Computed values

Formula	Case	Functional	Remark	Ru solute magnetic moment [μB]
Ru at the interface of a Σ13 (510)[001] symmetric tilt bicrystal of fcc Cu	substituting for Cu, 3.07 solute atoms per nm²	GGA-PBEsol	the functionals differ on the solute's moment	0.00